Simulation summary

- monoclinic HfO2, Sr–Ta complex (Sr_Hf–Ta_Hf), charge -1, atom: Sr with 7 O at 2.28 to 2.46 Å, part of the defect: PBEsol ΔSCF on r2SCAN geometries (remark: such values missed their lab check, which had only other elements) Sr 3d binding energy minus that of strontium substituting for hafnium in charge state -2 0.31 eV